DFT results

* SnTiTeSSe₂, two-dimensional structure: PBE mixing energy relative to isostructural TiSnS₂Se₂ and TiSnTe₂Se₂ sheets 2.692 meV atom⁻¹